Computed values

formula & space group & system & method & work function [eV] \\
\hline
Cu3 Fe1 (110) surface & P4/mmm & film 7.2 angstroms in thickness & LDA & 4.49 \\
P2-type sodium cobalt oxide (11-20) surface & - & film 7.3 angstroms in thickness & vdW-DF-cx & 2.75 \\